{"compound": "wurtzite AlN doped with La (25% of all cation sites), with the dopants restricted to alternating c-planes", "system": "unstrained single-domain Al36La12N48 supercell", "method": "HSE06", "remark": "the same calculation in r2SCAN+rVV10 missed its lab check", "33 component of the piezoelectric strain tensor d [pm/V]": 4.1, "31 component of the piezoelectric strain tensor d [pm/V]": -2.2, "15 component of the piezoelectric strain tensor d [pm/V]": -18.3, "effective d33,f of a film clamped by its substrate, along c [pm/V]": 2.55}
{"compound": "glassy InGaZnO4", "system": "Ga atom (bonded to 4 O; 2.37 Å from the defect) at interstitial H (charge +1; as a hydroxyl; nearest metals Ga at 2.4 Å, Ga at 2.6 Å, In at 2.7 Å, In at 2.8 Å and In at 2.8 Å)", "method": "HSE06 on r2SCAN geometries", "remark": "such values missed their lab check; a learned potential made the glass", "C_Q(⁷¹Ga) [MHz]": -31.8}
{"compound": "CHCHCHCHCH on Ru(10-11)", "method": "rev-vdW-DF2", "shortest interfacial C–Ru bond, adsorbate C to surface Ru [Å]": 2.06, "shortest interfacial H–Ru bond, adsorbate H to surface Ru [Å]": 1.88, "largest C-C bond length inside the adsorbate [Å]": 1.46, "d(C–H) in the adsorbate [Å]": 1.19}
{"compound": "strontium nickel germanide SrNi2Ge", "space_group": "P63/mmc", "method": "r²SCAN", "remark": "not checked against measurements", "Ge s contribution to the projected density of states at the Fermi level [%]": 1, "percentage Ge p character of the projected density of states at the Fermi level [%]": 22}
{"compound": "c-indium sesquioxide", "system": "V_In-H_i complex, ground-state structure at each charge state q", "method": "DD-r2SCAN", "remark": "not checked against measurements", "minimum principal component of the elastic dipole tensor, charge state -2, Fermi level at the valence band maximum (positive for expansion) [eV]": -0.4, "middle principal elastic dipole moment at charge -2, Fermi level at VBM (sign convention: positive expands the crystal) [eV]": 5.1, "largest principal elastic dipole component, q = -2, Fermi level referenced to and set at the VBM (positive sign for lattice dilation) [eV]": 5.7}
{"compound": "hydroxylated m-ZrO2(-111) slab carrying 4.5 bridging OH per nm²", "system": "reaction O-H* + HfI4 → O-HfI3* + HI, surface cell area 1.33 nm²", "method": "r2SCAN+rVV10", "remark": "other bonds change too", "Hf-O distance of the bond formed in the reaction, in the product geometry [Å]": 1.95}
{"compound": "amorphous phase of In-Ga-Zn-O with 1:3:6 cation stoichiometry", "system": "Zn atom (neighbours O at 1.88, 1.97 and 1.99 Å; nearest metal Zn at 2.84 Å; 2.11 Å from the defect) at an O vacancy (charge +1; the missing O was bonded to 4 Zn; nearest metals Zn at 1.8 Å, Zn at 2.1 Å, Zn at 2.7 Å, Zn at 2.8 Å and Ga at 3.5 Å)", "method": "HSE06 on r2SCAN geometries", "remark": "a learned potential made the glass; this form is never the stable one in HSE06", "Ns↑ − Ns↓ in the atom's PAW sphere [electrons]": 0.052, "on-site p spin magnetisation within the PAW radius [electrons]": 0.051, "local d spin magnetization in the PAW sphere [electrons]": 0.007}
{"compound": "[Mn(C6H4O2)(H2O)4](aq)", "system": "octahedral, sextet, ligand bound by 2 phenolic O; ligand, in any protonation state: catecholate", "method": "B3LYP-D4/C-PCM with no outer waters", "max. harmonic vib. freq. [cm^-1]": 3839}
{"compound": "CCN* dissociation into CN* and C* on Rh(211)", "method": "rev-vdW-DF2", "remark": "not checked against measurements", "reaction energy with each species adsorbed separately [eV]": -1.11}
{"compound": "bare Co(0001)", "system": "reaction Ru(EtCp)2 → Ru(EtCp)* + EtCp* (Ru(EtCp)2 = bis(ethylcyclopentadienyl)ruthenium) at a full inhibitor layer of acetic acid (bound by AcOH → C2H3O2* + ½ H2; 6.8 per nm²), less one molecule per cell,, 1.47 nm² cell", "method": "rev-vdW-DF2//r2SCAN+rVV10", "remark": "not checked against measurements; from a constrained structure, not a true saddle; the inhibitors move aside, over an unknown barrier", "apparent activation energy relative to the separated reactants [eV]": 4.08, "reaction barrier from the adsorbed state [eV]": 4.93, "ΔETS = ETS(with inhibitor) − ETS(without inhibitor), best site on each surface [eV]": 4.46}
{"compound": "delafossite CoPdO2", "space_group": "R-3m", "system": "r2SCAN structure", "method": "r2SCAN + Boltzmann transport with a constant mean free path", "remark": "not checked against measurements", "transverse Lorentz-force magnetoresistance Δρ/ρ (mean over three axes, B × MFP = 100 T nm) [%]": 0.17, "transverse Lorentz-force magnetoresistance Δρ/ρ (mean over three axes, B × MFP = 1000 T nm) [%]": 13, "orbital contribution to the longitudinal magnetoresistance at Bλ = 100 T nm, averaged over x, y and z [%]": 0.012, "orbital contribution to the longitudinal magnetoresistance at Bλ = 1000 T nm, averaged over x, y and z [%]": 0.81}
{"compound": "SiH3SiH2 adsorbed on Ni/Si-terminated NiSi(111) precovered with 2.6 Si per nm²", "system": "1.16 nm² cell", "method": "r2SCAN+rVV10//rev-vdW-DF2", "remark": "the same calculation in rev-vdW-DF2 missed its lab check on clean surfaces", "formation energy relative to SiH4(g) and H2(g) [eV]": -0.76, "change in adsorbate binding energy from the clean surface (positive = weakened, negative = strengthened) [eV]": 0.31}